Simulation summary

formula; functional; BDE_298 [kJ/mol]; reaction entropy ΔSr (298 K, 1 bar) [J/(mol K)]
the gas-phase reaction SiMeCl3 → SiMeCl2 + Cl; PBE0-D3(BJ); 456.6; 150